Calculated properties

Calculations on SiGe (#8) (under 1 GPa) with Tersoff (force field) yield an average volume per atom of 22 A^3/atom.